Simulation summary

DFT (PBE) predicts that a neutral H interstitial defect in PtHg4 (Im-3m) (simulation box of 25 atoms) has a density of states N(E) averaged over approximately E_F ± 0.4 eV of 0.205 states/eV per atom.